{"formula": "Zr(NEtMe)4 adsorbed on Mo(110), with half a layer of O in threefold hollows (2×1)", "case": "coverage 0.55 per nm², intact", "xc": "vdW-DF2", "remark": "at best metastable, as a reacted form is lower in r2SCAN+rVV10", "min. d(Zr–O), adsorbate Zr to surface O [Å]": 2.36}